Relaxed structures from a DFT study of the reaction WCl5 → WCl4* + Cl* (dissociative adsorption) on bare monoclinic HfO2(-111)

They can include metastable forms and reference structures, such as a clean host or a free molecule. Learned potentials proposed many of the starting structures, and made any amorphous part.

A slab (Cl5Hf36O72W, net moment 1 μB), relaxed in r2SCAN+rVV10 with the first 36 atoms held:
114
Lattice="11.8704 0 0 -4.9449 11.0328 0 0 0 25" pbc="T T F"
O 7.925 3.174 6
O 2.319 6.852 6
O -3.286 10.529 6
O 10.59 0.415 6.448
O 4.985 4.093 6.448
O -0.62 7.771 6.448
O 4.385 0.5 6.553
O -1.22 4.177 6.553
O 5.045 7.855 6.553
O 8.164 0.628 6.949
Hf 9.442 2.306 6.904
O 2.559 4.306 6.949
Hf 3.837 5.984 6.904
O -3.046 7.983 6.949
Hf -1.768 9.662 6.904
O 1.771 1.988 7.136
O 8.036 5.665 7.136
O 2.431 9.343 7.136
Hf 3.791 2.556 7.16
Hf -1.815 6.234 7.16
Hf 4.451 9.911 7.16
Hf 6.25 0.095 7.445
Hf 0.579 0.316 7.425
Hf 0.645 3.773 7.445
Hf 6.844 3.994 7.425
Hf 6.91 7.45 7.445
Hf 1.239 7.671 7.425
O 5.826 2.099 7.943
O 0.221 5.776 7.943
O 6.486 9.454 7.943
O -0.571 2.208 8.154
O 5.695 5.886 8.154
O 0.089 9.564 8.154
O 8.513 3.061 8.492
O 2.908 6.738 8.492
O -2.697 10.416 8.492
O 3.737 2.886 9.13
O -1.869 6.583 9.131
O 4.399 10.249 9.127
O 6.636 0.179 9.503
O 1.032 3.861 9.495
O 7.302 7.538 9.502
O 0.224 0.262 9.73
O 6.492 3.943 9.733
O 0.887 7.626 9.741
Hf 5.49 2.028 10.033
Hf 6.148 9.376 10.03
Hf -0.13 5.713 10.052
O 4.216 0.43 10.209
O -1.396 4.109 10.178
O 4.876 7.783 10.191
Hf -0.282 2.25 10.265
Hf 5.989 5.925 10.28
Hf 0.357 9.608 10.308
Hf 8.539 3.545 10.503
Hf 2.94 7.178 10.467
Hf -2.677 10.899 10.49
O 9.646 1.677 10.569
O 4.045 5.341 10.558
O -1.569 9.037 10.593
Hf 8.386 0.106 10.724
Hf 2.763 3.756 10.739
Hf -2.82 7.42 10.766
O 1.756 1.842 11.026
O 8.024 5.516 11.047
O 2.445 9.178 11.021
O 7.22 1.92 11.277
O 1.628 5.593 11.272
O -3.984 9.281 11.281
O 4.52 2.885 11.646
O 5.175 10.245 11.635
O -1.113 6.541 11.652
O -0.265 2.754 12.265
O 6.007 6.406 12.292
O 0.433 10.078 12.345
O 8.816 3.556 12.613
O 3.25 7.242 12.594
O -2.365 10.968 12.62
O 2.415 3.694 12.815
O 3.074 11.023 12.808
O -3.189 7.35 12.86
Hf 2.183 9.035 13.128
Hf 1.382 1.817 13.325
Hf 7.601 1.982 13.339
Hf 7.684 5.447 13.348
Hf 1.995 5.681 13.344
Hf -3.618 9.363 13.316
O 0.875 7.487 13.411
O 0.218 0.125 13.565
Hf 4.471 3.237 13.612
O 6.483 3.761 13.631
Hf 5.129 10.6 13.606
Hf -1.142 6.921 13.696
O 0.104 5.156 13.832
O 5.712 1.394 13.891
Hf -1.2 3.495 13.867
Hf 5.096 7.14 13.904
O 6.369 8.84 13.887
Hf -0.662 10.883 13.893
O -1.725 9.011 14.102
O 9.476 1.591 14.196
O 3.908 5.248 14.167
O 3.935 9.051 14.222
O 3.253 1.717 14.265
O -2.341 5.329 14.308
O 0.311 2.602 14.76
O 6.607 6.257 14.78
O 1.032 9.656 14.855
Cl -0.603 7.331 16.268
Cl 2.598 7.366 16.366
Cl -0.751 10.87 16.539
W 1.076 9.138 16.602
Cl 2.755 10.65 17.081
Cl 0.533 8.942 18.804

A slab (Cl5Hf36O72W, net moment 1 μB), relaxed in r2SCAN+rVV10 with the first 36 atoms held:
114
Lattice="11.8704 0 0 -4.9449 11.0328 0 0 0 25" pbc="T T F"
O 7.925 3.174 6
O 2.319 6.852 6
O -3.286 10.529 6
O 10.59 0.415 6.448
O 4.985 4.093 6.448
O -0.62 7.771 6.448
O 4.385 0.5 6.553
O -1.22 4.177 6.553
O 5.045 7.855 6.553
O 8.164 0.628 6.949
Hf 9.442 2.306 6.904
O 2.559 4.306 6.949
Hf 3.837 5.984 6.904
O -3.046 7.983 6.949
Hf -1.768 9.662 6.904
O 1.771 1.988 7.136
O 8.036 5.665 7.136
O 2.431 9.343 7.136
Hf 3.791 2.556 7.16
Hf -1.815 6.234 7.16
Hf 4.451 9.911 7.16
Hf 6.25 0.095 7.445
Hf 0.579 0.316 7.425
Hf 0.645 3.773 7.445
Hf 6.844 3.994 7.425
Hf 6.91 7.45 7.445
Hf 1.239 7.671 7.425
O 5.826 2.099 7.943
O 0.221 5.776 7.943
O 6.486 9.454 7.943
O -0.571 2.208 8.154
O 5.695 5.886 8.154
O 0.089 9.564 8.154
O 8.513 3.061 8.492
O 2.908 6.738 8.492
O -2.697 10.416 8.492
O 3.727 2.868 9.124
O -1.87 6.569 9.132
O 4.396 10.254 9.134
O 6.635 0.168 9.507
O 1.026 3.858 9.489
O 7.299 7.536 9.502
O 0.228 0.261 9.73
O 6.492 3.941 9.729
O 0.891 7.629 9.735
Hf 5.5 2.023 10.041
Hf -0.127 5.7 10.034
Hf 6.139 9.385 10.038
O -1.395 4.112 10.208
O 4.877 7.785 10.195
O 4.228 0.422 10.264
Hf -0.279 2.245 10.269
Hf 5.984 5.915 10.271
Hf 0.36 9.601 10.314
Hf 8.529 3.523 10.513
O 4.032 5.354 10.539
Hf 2.938 7.191 10.46
Hf -2.676 10.885 10.495
O 9.658 1.675 10.569
O -1.581 9.027 10.555
Hf 2.762 3.76 10.725
Hf -2.839 7.428 10.745
Hf 8.384 0.114 10.754
O 1.764 1.829 11.04
O 8.035 5.504 11.044
O 2.445 9.188 11.042
O 7.232 1.918 11.274
O 1.609 5.598 11.269
O -3.985 9.279 11.29
O 4.508 2.941 11.594
O -1.068 6.592 11.647
O 5.182 10.247 11.653
O -0.246 2.76 12.263
O 6.007 6.385 12.279
O 0.382 9.905 12.383
O 3.199 7.225 12.565
O -2.345 10.914 12.64
O 8.793 3.544 12.651
O 2.427 3.697 12.809
O -3.187 7.336 12.826
O 3.077 11.018 12.84
Hf 2.18 9.029 13.16
Hf 1.381 1.802 13.333
Hf 7.686 5.427 13.338
Hf 2.001 5.679 13.337
Hf -3.601 9.326 13.342
Hf 7.596 1.976 13.433
O 5.59 1.382 13.538
O 0.24 0.103 13.578
Hf 4.456 3.216 13.564
O 6.452 3.763 13.602
Hf -1.126 6.904 13.622
Hf 5.145 10.573 13.638
O 0.925 7.506 13.746
O 0.099 5.163 13.81
Hf -1.199 3.47 13.86
Hf 5.102 7.108 13.887
O 6.393 8.818 13.903
Hf -0.655 10.887 13.884
O 9.585 1.567 14.107
O 3.873 5.293 14.199
O -1.708 8.916 14.186
O 3.951 8.951 14.199
O 3.237 1.718 14.27
O -2.323 5.357 14.305
O 0.329 2.616 14.761
O 6.616 6.243 14.771
O 1.378 10.14 14.87
Cl 7.114 1.855 16.029
Cl -0.753 10.898 16.472
W 1.746 10.467 16.625
Cl 4.044 10.33 16.782
Cl 1.485 8.267 17.222
Cl 6.36 0.234 18.737

A slab (Cl5Hf36O72W, net moment 1 μB), relaxed in r2SCAN+rVV10 with the first 36 atoms held:
114
Lattice="11.8704 0 0 -4.9449 11.0328 0 0 0 25" pbc="T T F"
O 7.924 3.174 6
O 2.319 6.852 6
O -3.286 10.529 6
O 10.59 0.416 6.448
O 4.985 4.093 6.448
O -0.62 7.771 6.448
O 4.385 0.5 6.553
O -1.22 4.177 6.553
O 5.045 7.855 6.553
O 8.164 0.628 6.949
Hf 9.442 2.306 6.904
O 2.559 4.306 6.949
Hf 3.837 5.984 6.904
O -3.046 7.983 6.949
Hf -1.768 9.662 6.904
O 1.771 1.988 7.136
O 8.036 5.665 7.136
O 2.431 9.343 7.136
Hf 3.79 2.556 7.16
Hf -1.815 6.234 7.16
Hf 4.451 9.911 7.16
Hf 6.25 0.095 7.445
Hf 0.579 0.316 7.425
Hf 0.645 3.773 7.445
Hf 6.844 3.994 7.425
Hf 6.91 7.45 7.445
Hf 1.239 7.671 7.425
O 5.826 2.098 7.943
O 0.221 5.776 7.943
O 6.486 9.454 7.943
O -0.571 2.208 8.154
O 5.695 5.886 8.154
O 0.09 9.564 8.154
O 8.513 3.06 8.492
O 2.908 6.738 8.492
O -2.697 10.416 8.492
O 3.736 2.906 9.131
O -1.866 6.571 9.127
O 4.397 10.241 9.13
O 6.637 0.184 9.495
O 1.037 3.86 9.501
O 7.296 7.534 9.502
O 0.227 0.266 9.734
O 6.492 3.949 9.741
O 0.884 7.617 9.73
Hf -0.117 5.698 10.03
Hf 6.15 9.384 10.033
Hf 5.476 2.035 10.052
O 4.209 0.431 10.178
O -1.389 4.105 10.191
O 4.876 7.785 10.209
Hf -0.276 2.247 10.28
Hf 5.962 5.93 10.308
Hf 0.379 9.606 10.265
Hf 8.545 3.499 10.468
Hf 2.929 7.221 10.49
Hf -2.672 10.901 10.503
O 9.651 1.664 10.559
O 4.037 5.36 10.594
O -1.564 9.032 10.569
Hf 8.368 0.078 10.74
Hf -2.824 7.461 10.723
Hf 2.785 3.742 10.766
O 1.759 1.839 11.047
O 8.051 5.5 11.021
O 2.416 9.198 11.027
O 7.233 1.915 11.273
O 1.622 5.604 11.281
O -3.991 9.276 11.278
O -1.089 6.567 11.634
O 5.18 10.239 11.647
O 4.492 2.863 11.652
O -0.258 2.73 12.292
O 6.039 6.402 12.345
O 0.395 10.108 12.265
O 8.855 3.564 12.595
O 3.24 7.29 12.62
O -2.394 10.911 12.612
O 8.02 0.017 12.816
O -3.191 7.346 12.808
O 2.418 3.673 12.861
Hf 7.789 5.358 13.128
Hf 1.419 1.77 13.348
Hf 7.6 2.004 13.347
Hf 1.987 5.686 13.316
Hf 2.043 9.172 13.326
Hf -3.609 9.337 13.339
O 6.479 3.81 13.408
O 0.219 0.083 13.63
Hf -1.136 6.923 13.606
O 0.879 7.481 13.566
Hf 5.132 10.592 13.613
Hf 4.463 3.243 13.696
O 5.709 1.478 13.832
Hf -1.169 3.463 13.905
O 0.104 5.162 13.887
Hf 4.944 7.205 13.892
O 6.374 8.75 13.894
Hf -0.541 10.85 13.867
O 3.881 5.335 14.103
O 9.515 1.569 14.166
O -2.329 5.375 14.222
O -1.734 8.946 14.197
O 3.264 1.65 14.308
O 3.914 9.072 14.266
O 0.342 2.58 14.78
O 0.972 9.957 14.76
O 6.639 5.978 14.855
Cl 4.999 3.652 16.267
Cl 8.2 3.676 16.347
Cl 4.862 7.189 16.543
W 6.683 5.453 16.599
Cl 8.366 6.957 17.085
Cl 6.143 5.251 18.801

A slab (Cl5Hf36O72W, net moment 1 μB), relaxed in r2SCAN+rVV10 with the first 36 atoms held:
114
Lattice="11.8704 0 0 -4.9449 11.0328 0 0 0 25" pbc="T T F"
O 7.925 3.174 6
O 2.319 6.852 6
O -3.286 10.529 6
O 10.59 0.415 6.448
O 4.985 4.093 6.448
O -0.62 7.771 6.448
O 4.385 0.5 6.553
O -1.22 4.177 6.553
O 5.045 7.855 6.553
O 8.164 0.628 6.949
Hf 9.442 2.306 6.904
O 2.559 4.306 6.949
Hf 3.837 5.984 6.904
O -3.046 7.983 6.949
Hf -1.768 9.662 6.904
O 1.771 1.988 7.136
O 8.036 5.665 7.136
O 2.431 9.343 7.136
Hf 3.791 2.556 7.16
Hf -1.815 6.234 7.16
Hf 4.451 9.911 7.16
Hf 6.25 0.095 7.445
Hf 0.579 0.316 7.425
Hf 0.645 3.773 7.445
Hf 6.844 3.994 7.425
Hf 6.91 7.45 7.445
Hf 1.239 7.671 7.425
O 5.826 2.099 7.943
O 0.221 5.776 7.943
O 6.486 9.454 7.943
O -0.571 2.208 8.154
O 5.695 5.886 8.154
O 0.089 9.564 8.154
O 8.513 3.061 8.492
O 2.908 6.738 8.492
O -2.697 10.416 8.492
O 3.734 2.88 9.126
O -1.873 6.581 9.134
O 4.397 10.259 9.122
O 6.631 0.177 9.498
O 1.034 3.868 9.495
O 7.301 7.53 9.506
O 0.219 0.261 9.733
O 6.498 3.951 9.73
O 0.884 7.62 9.729
Hf 5.498 2.021 10.034
Hf -0.129 5.705 10.027
Hf 6.149 9.382 10.051
O 4.218 0.423 10.245
O -1.399 4.111 10.175
O 4.885 7.771 10.19
Hf -0.27 2.251 10.274
Hf 5.987 5.92 10.288
Hf 0.345 9.607 10.279
Hf 8.533 3.539 10.509
Hf 2.952 7.18 10.456
Hf -2.699 10.875 10.496
O 9.668 1.683 10.598
O 4.036 5.349 10.555
O -1.572 9.025 10.559
Hf 8.39 0.123 10.724
Hf 2.762 3.749 10.736
Hf -2.852 7.449 10.772
O 1.78 1.824 11.03
O 2.418 9.182 10.994
O 8.032 5.521 11.062
O 7.227 1.93 11.271
O 1.631 5.617 11.283
O -3.982 9.275 11.296
O 4.53 2.927 11.606
O -1.094 6.556 11.636
O 5.105 10.185 11.621
O -0.185 2.86 12.239
O 5.994 6.335 12.328
O 0.403 9.982 12.368
O 8.784 3.576 12.629
O 3.279 7.304 12.605
O -2.32 10.905 12.623
O 2.432 3.685 12.815
O 3.067 11.028 12.807
O -3.201 7.366 12.873
Hf 2.14 9.047 13.06
O 0.18 0.147 13.227
Hf 7.714 5.417 13.334
Hf 2.046 5.685 13.335
Hf 1.4 1.803 13.354
Hf 7.596 1.966 13.412
Hf -3.61 9.358 13.458
O 5.624 1.331 13.649
Hf 4.488 3.21 13.57
Hf -1.089 6.884 13.595
O 0.944 7.494 13.598
Hf 5.181 10.679 13.595
O 6.493 3.733 13.706
Hf -1.173 3.498 13.83
O 0.172 5.168 13.889
O 6.314 8.845 13.859
Hf -0.73 10.847 13.856
O 9.627 1.624 13.996
Hf 5.137 7.08 13.968
O -1.494 8.849 14.043
O 3.926 5.247 14.157
O 3.284 1.737 14.273
O -2.298 5.34 14.294
O 3.801 9.163 14.344
O 0.303 2.568 14.755
O 6.654 6.243 14.803
O 1.362 9.825 15.051
Cl -3.04 10.55 15.635
Cl 7.472 1.28 15.991
W 2.855 9.819 16.048
Cl 3.213 7.496 16.424
Cl 5.151 10.5 16.41
Cl 2.296 10.034 18.241

A slab (Cl5Hf36O72W, net moment 1 μB), relaxed in r2SCAN+rVV10 with the first 36 atoms held:
114
Lattice="11.8704 0 0 -4.9449 11.0328 0 0 0 25" pbc="T T F"
O 7.925 3.174 6
O 2.319 6.852 6
O -3.286 10.529 6
O 10.59 0.415 6.448
O 4.985 4.093 6.448
O -0.62 7.771 6.448
O 4.385 0.5 6.553
O -1.22 4.177 6.553
O 5.045 7.855 6.553
O 8.164 0.628 6.949
Hf 9.442 2.306 6.904
O 2.559 4.306 6.949
Hf 3.837 5.984 6.904
O -3.046 7.983 6.949
Hf -1.768 9.662 6.904
O 1.771 1.988 7.136
O 8.036 5.665 7.136
O 2.431 9.343 7.136
Hf 3.791 2.556 7.16
Hf -1.815 6.234 7.16
Hf 4.451 9.911 7.16
Hf 6.25 0.095 7.445
Hf 0.579 0.316 7.425
Hf 0.645 3.773 7.445
Hf 6.844 3.994 7.425
Hf 6.91 7.45 7.445
Hf 1.239 7.671 7.425
O 5.826 2.099 7.943
O 0.221 5.776 7.943
O 6.486 9.454 7.943
O -0.571 2.208 8.154
O 5.695 5.886 8.154
O 0.089 9.564 8.154
O 8.513 3.061 8.492
O 2.908 6.738 8.492
O -2.697 10.416 8.492
O 3.729 2.859 9.127
O -1.868 6.571 9.127
O 4.391 10.245 9.13
O 6.631 0.175 9.506
O 1.031 3.864 9.493
O 7.293 7.533 9.502
O 0.226 0.26 9.729
O 6.488 3.938 9.728
O 0.884 7.625 9.733
Hf 5.503 2.021 10.038
Hf -0.123 5.702 10.031
Hf 6.134 9.387 10.04
O -1.399 4.113 10.187
O 4.886 7.775 10.224
O 4.228 0.418 10.274
Hf -0.279 2.247 10.26
Hf 5.984 5.913 10.292
Hf 0.352 9.604 10.315
Hf 8.528 3.527 10.508
O 4.027 5.348 10.531
Hf 2.945 7.181 10.459
Hf -2.678 10.881 10.499
O 9.656 1.681 10.566
O -1.578 9.022 10.564
Hf 8.389 0.119 10.747
Hf 2.766 3.755 10.727
Hf -2.845 7.421 10.736
O 1.77 1.822 11.029
O 8.024 5.505 11.029
O 2.433 9.181 11.005
O 7.225 1.919 11.284
O 1.624 5.621 11.275
O -3.984 9.276 11.281
O 4.53 2.936 11.606
O -1.09 6.565 11.632
O 5.173 10.255 11.637
O -0.227 2.795 12.236
O 5.965 6.274 12.332
O 0.39 9.914 12.414
O 8.77 3.564 12.635
O 3.248 7.277 12.613
O -2.368 10.906 12.654
O 2.412 3.697 12.786
O -3.231 7.303 12.804
O 3.059 11.009 12.819
Hf 2.136 9.026 13.09
Hf 1.383 1.813 13.314
Hf 7.688 5.393 13.332
Hf 2.017 5.676 13.336
Hf -3.623 9.298 13.329
Hf 7.595 1.948 13.432
O 0.252 0.093 13.554
Hf 4.471 3.214 13.574
Hf -1.136 6.895 13.599
O 0.907 7.484 13.641
Hf 5.193 10.651 13.636
O 5.616 1.336 13.662
O 6.483 3.71 13.727
Hf -1.185 3.492 13.835
O 0.127 5.162 13.833
O 6.327 8.779 13.803
Hf -0.727 10.9 13.949
O 9.633 1.606 13.995
Hf 5.12 7.063 13.985
O -1.724 8.856 14.103
O 3.226 1.751 14.231
O 3.898 5.221 14.163
O -2.316 5.347 14.296
O 3.873 9.127 14.311
O 0.318 2.605 14.74
O 6.648 6.225 14.805
O 1.509 9.712 15.077
Cl 7.528 1.212 16.004
W 2.97 9.774 16.08
Cl -1.013 10.776 16.328
Cl 3.444 7.452 16.429
Cl 5.277 10.466 16.393
Cl 2.391 9.96 18.258

A slab (Cl5Hf36O72W, net moment 1 μB), relaxed in r2SCAN+rVV10 with the first 36 atoms held:
114
Lattice="11.8704 0 0 -4.9449 11.0328 0 0 0 25" pbc="T T F"
O 7.924 3.174 6
O 2.319 6.852 6
O -3.286 10.529 6
O 10.59 0.416 6.448
O 4.985 4.093 6.448
O -0.62 7.771 6.448
O 4.385 0.5 6.553
O -1.22 4.177 6.553
O 5.045 7.855 6.553
O 8.164 0.628 6.949
Hf 9.442 2.306 6.904
O 2.559 4.306 6.949
Hf 3.837 5.984 6.904
O -3.046 7.983 6.949
Hf -1.768 9.662 6.904
O 1.771 1.988 7.136
O 8.036 5.665 7.136
O 2.431 9.343 7.136
Hf 3.79 2.556 7.16
Hf -1.815 6.234 7.16
Hf 4.451 9.911 7.16
Hf 6.25 0.095 7.445
Hf 0.579 0.316 7.425
Hf 0.645 3.773 7.445
Hf 6.844 3.994 7.425
Hf 6.91 7.45 7.445
Hf 1.239 7.671 7.425
O 5.826 2.098 7.943
O 0.221 5.776 7.943
O 6.486 9.454 7.943
O -0.571 2.208 8.154
O 5.695 5.886 8.154
O 0.09 9.564 8.154
O 8.513 3.06 8.492
O 2.908 6.738 8.492
O -2.697 10.416 8.492
O 3.74 2.89 9.134
O -1.861 6.598 9.133
O 4.391 10.279 9.113
O 6.629 0.181 9.506
O 1.039 3.868 9.496
O 7.304 7.519 9.489
O 0.218 0.269 9.726
O 6.503 3.948 9.735
O 0.893 7.645 9.727
Hf -0.126 5.707 10.027
Hf 6.153 9.373 10.026
Hf 5.485 2.041 10.064
O 4.873 7.779 10.134
O -1.404 4.12 10.158
O 4.223 0.421 10.256
Hf -0.27 2.256 10.276
Hf 5.988 5.921 10.266
Hf 0.358 9.624 10.312
Hf 2.943 7.205 10.444
Hf 8.536 3.54 10.507
Hf -2.706 10.882 10.491
O 9.668 1.684 10.615
O 4.043 5.358 10.576
O -1.547 9.034 10.599
Hf 8.377 0.124 10.717
Hf 2.778 3.751 10.756
Hf -2.843 7.45 10.76
O 1.78 1.839 11.031
O 2.409 9.203 11.048
O 8.052 5.52 11.052
O -3.982 9.256 11.242
O 7.226 1.924 11.304
O 1.618 5.631 11.265
O 5.065 10.139 11.579
O 4.52 2.89 11.658
O -1.061 6.582 11.65
O -0.173 2.925 12.226
O 6.048 6.464 12.252
O 3.239 7.287 12.543
O 0.482 10.094 12.486
O 8.849 3.589 12.643
O -2.356 10.876 12.582
O 8.04 0.018 12.839
O 2.436 3.754 12.839
O -3.163 7.393 12.858
O 0.137 0.18 13.019
Hf 2.264 9.067 13.157
Hf 1.371 1.79 13.307
Hf 7.706 5.457 13.32
Hf 2.013 5.736 13.308
Hf 7.708 2.017 13.42
O 6.454 3.778 13.432
Hf -3.609 9.383 13.411
Hf 5.186 10.616 13.512
Hf -1.099 6.931 13.613
Hf 4.451 3.371 13.67
O 0.971 7.59 13.732
Hf -1.15 3.536 13.836
O 6.391 8.88 13.847
O 0.15 5.228 13.884
Hf 5.137 7.171 13.857
Hf -0.799 10.838 13.859
O 9.68 1.576 13.986
O 3.315 1.724 14.032
O -1.547 8.915 14.12
O 5.803 1.376 14.19
O 3.882 5.382 14.17
O 4.005 8.98 14.214
O -2.3 5.392 14.29
O 0.326 2.603 14.735
O 6.621 6.259 14.751
Cl -3.442 10.693 15.533
Cl 2.162 10.219 15.826
O 4.393 0.101 16
Cl 7.85 2.551 15.991
W 5.764 1.141 16.243
Cl 4.636 3.247 16.344
Cl 6.166 1.134 18.485
